First-principles data

calcium indate [Cmcm, no. 63], P substitutional on O (P(O)) (next to 2 Ca and 3 In), 1 in every 16 substituted by AM05 (remark: doubtful: it includes the strain energy of another functional's geometry) => substitution energy 5.93 eV
Ag2CdZn3Ga2S8 [P1, no. 1], Cl substitutional on S (Cl(S)) (site 2 of 8), 1 in every 16 substituted by optPBE-vdW (remark: doubtful: it includes the strain energy of another functional's geometry) => substitution energy 0.96 eV
chalcopyrite AgInSe2 [I-42d], As substituting for In, 1 in 8 by r²SCAN => substitution energy 2.41 eV
Hf4AuGaN2 [P-6m2], Fe substituting for Ga, 1 in 4 by r²SCAN (remark: doubtful) => substitution energy 1.82 eV
tantalum triselenide [P21/m, no. 11], Au substitutional on Ta (Au(Ta)) (site 1 of 2), 1 in every 12 substituted by optB88-vdW (remark: doubtful: it includes the strain energy of another functional's geometry) => substitution energy 4.45 eV
alpha-Sn [Fd-3m], Co substituting for Sn, 1 in 32 by AM05 (remark: doubtful: it includes the strain energy of another functional's geometry) => substitution energy 2.07 eV
intermetallic SrSn4 [C2/c, no. 15], Sb substitutional on Sn (Sb(Sn)) (11-fold site), 1 in every 24 substituted by PBEsol => substitution energy -0.01 eV
intermetallic ScHfPd4Ga2 [P-6m2, no. 187], W substitutional on Hf (W(Hf)), 1 in every 4 substituted by TM (remark: doubtful: it includes the strain energy of another functional's geometry) => substitution energy 3.16 eV
delafossite copper(I) aluminate [R-3m, no. 166], Zr substitutional on Cu (Zr(Cu)), 1 in every 16 substituted by r²SCAN => substitution energy 0.73 eV
Cd2Zn2SeTe3 [C2, no. 5], S substitutional on Te (S(Te)) (site 1 of 2), 1 in every 12 substituted by r²SCAN => substitution energy -0.39 eV
Ge4SSe3 [Pc], Cl substituting for Se (site 2 of 3), 1 in 12 by r²SCAN+rVV10 => substitution energy 0.28 eV
Ba2Nb5O9 (barium niobium oxide) [P4/mmm, no. 123], Ru substitutional on Nb (Ru(Nb)) (5-fold site), 1 in every 10 substituted by r²SCAN => substitution energy 3.03 eV